First-principles data

| Compound | System | Theory | Remark | Result |
|---|---|---|---|---|
| wurtzite GaN with 33.3% Sc on the cation sublattice | fully relaxed, single Ga32Sc16N48 SQS, single domain | r2SCAN+rVV10 | this method missed its lab check | piezo coefficient d33 12.9 pm/V; piezo coefficient d31 -5.1 pm/V; piezo coefficient d15 -3.3 pm/V; substrate-clamped piezoelectric response d33,f along c 7.48 pm/V |
| aqueous reaction Si(NH2)2(OH)-NHSiH3 + H2PO4⁻ (Si–N scission, SiN_x cluster model) | 3 extra explicit H2O, [etchant] = 1 M, associative pathway | ωB97M-V/SMD//B3LYP-D4 | this method missed its lab check; ωB97M-V's Si-N barriers are far below those from measured etch rates | ΔG‡(25 °C, largest rise from reactants or any earlier minimum) 40.2 kJ/mol; log10 of the pseudo-first-order Eyring rate constant per bond in s⁻¹ at 25 °C and 1 mol/L etchant 5.8; per-bond log_10(k_TST/L mol⁻¹ s⁻¹) at 25 °C in the dilute limit 5.8 |